[r²SCAN] interstitial O near the interface of amorphous HfO2 on amorphous InGa3Zn2O8, 3.1 Å into the amorphous HfO2 from interface 1, bonded to 1 Hf + 2 O at charge +2, bonded to 4 Hf at charge -2 (remark: one site in one model; shallow levels aren't counted; includes a wider rearrangement of the stack; the defect moves or rebonds away from this site; its depth differs with its charge): energetically favored charge state with the Fermi level at the top of the valence band of amorphous InGa3Zn2O8 = 2 e, stable charge state at the CBM of amorphous InGa3Zn2O8 = -2 e
[HSE06] Fe_Ga near the a-Al2O3/a-InGa3Zn2O8 interface, distance to interface 1 = 0.4 Å, in a-InGa3Zn2O8, O coordination number 4 (remark: one site in one model; shallow levels aren't counted; includes a wider rearrangement of the stack): energetically favored charge state with the Fermi level at the top of the valence band of amorphous InGa3Zn2O8 = 3 e, stable charge state at the CBM of amorphous InGa3Zn2O8 = 0.00 e